Computed values

r2SCAN run on CuS (F4̄3m, #216) finished: density of states within about 0.2 eV of the Fermi energy = 0.800 states/eV per atom, Fermi velocity averaged over the Fermi surface = 5.019 10⁵ m/s, G_Hill = 17.85 GPa, Hill Young's modulus E_H = 50.33 GPa, second-order elastic constant C11 = 105.8 GPa, second-order elastic constant C12 = 87.06 GPa
PBEsol run on GaBN₂ (P3m1, #156), +0.8% isotropic strain within the (0001) plane finished: calculated band-gap energy = 3.02 eV
PET-OMat-S (machine-learned potential) run on Ni₈PdFe₂Mn (P4mm, #99) finished: frequency of the lowest Γ-point optical mode (negative values denote imaginary frequencies) = 105.2 cm⁻¹
PBE+D3(BJ) run on PtSSe (C2/m), -2.4% biaxial strain in the (001) plane finished: strain energy per atom = 14.51 meV per atom, average in-plane stress (tensile positive) = -5.601 GPa
PBE+D3(BJ) run on ordered GaTe₀.₅S₀.₅ (P6̄m2, #187), +1.5% isotropic strain within the (0001) plane finished: unit cell dimension a = 3.907 Å, lattice parameter c = 15.80 Å, mass density = 4.754 g/cm³, mean nearest-neighbor separation = 2.485 Å, shortest S–neighbor distance in the first coordination shell = 2.440 Å, longest S bond length in the first coordination shell = 2.440 Å
PBEsol run on Cu2O (Pn-3m), +3% uniaxial strain along [111], other dimensions held finished: strain energy per atom = 4.321 meV per atom, axial stress under uniaxial loading (tensile positive) = 3.905 GPa
PBEsol run on NbCoCu (Imma), +2.4% uniaxial strain along [001], other dimensions held finished: density of states within about 0.2 eV of the Fermi energy = 1.302 states/eV per atom, spin polarization P close to the Fermi level = 6.97 %, highest spin magnetic moment among all atomic sites = 0.274 μB, strain energy per atom = 6.567 meV per atom, axial stress under uniaxial loading (tensile positive) = 7.072 GPa
PBE+U run on Ni₂Li₃O₂F₃ (I4/mmm, #139) finished: highest spin magnetic moment among all atomic sites = 1.750 μB
r2SCAN run on Cr₄Zn₃Fe₅O₁₆ (C222, #21) finished: highest spin magnetic moment among all atomic sites = 4.100 μB
PBE run on Ni₆CoMn (C2/m, #12), -0.5% isotropic strain within the (001) plane finished: density of states within about 0.2 eV of the Fermi energy = 1.308 states/eV per atom, spin polarization P close to the Fermi level = -62.96 %, highest spin magnetic moment among all atomic sites = 3.255 μB, strain energy per atom = 0.518 meV per atom, average in-plane stress (tensile positive) = -1.510 GPa
PBEsol run on Al₆P₅As (C222, #21) finished: harmonic mean of the directional hole effective masses = 0.324 m_e
r2SCAN run on CuAu-I ordered GaInAs2 (P-4m2), -0.5% biaxial strain in the (001) plane finished: volume per atom = 25.4 Å³/atom
r2SCAN run on Lu2Ni12P7 (P-6) finished: density of states within about 0.4 eV of the Fermi energy = 0.480 states/eV per atom
PBEsol run on VMoS₄, sheet, uniaxial strain of +1% in the sheet plane, transverse to the shortest primitive vector finished: density of states within about 0.2 eV of the Fermi energy = 0.525 states/eV per atom, strain energy per atom = 0.885 meV per atom, in-plane uniaxial stress (+ tensile, − compressive) = 1.104 N/m
PBEsol run on VInY₂O₇ (Cm, #8) finished: E_f = -2.79 eV/atom
PBEsol run on InYO₃ (R32, #155) finished: bulk modulus = 156 GPa